Calculated properties

We ran harmonic transition-state theory on rev-vdW-DF2 on the decomposition of adsorbed Mo((CH3)3CN)2Cl2 into Mo(CH3C(CH2)(CH3)N)((CH3)3CN)Cl2* plus H* on molybdenum ((110) facet) preloaded with 14.3 Al per square nanometre (slab cell with a surface area of 1.75 nm²) (remark: this method missed its lab check on clean surfaces' barriers; an adsorbed state may be short-lived; it may split as it lands; may be too fast, as any rise to the separated fragments isn't counted) and found that its log10(kf/s⁻¹) at 200 °C is 4.5, its log10(kf/s⁻¹) at 300 °C is 5.9 and its log10(kf/s⁻¹) at 400 °C is 7.0.
We ran rev-vdW-DF2 on the reaction Ru(EtCp)2* → Ru(cyclo[C(CHCH3)CHCHCHCH])(EtCp)* + H* on Ru(0001) precovered with 7.5 CO per nm² (slab cell with a surface area of 1.59 nm²) and found that its TS C···H distance (bond cleavage) is 1.52 Å, its imaginary frequency of the transition state (magnitude, rigid slab) is 862 cm-1, its net adsorbate charge at the transition state from Bader analysis is 0.30 e and its ZPE correction to Ea,fwd is -0.13 eV.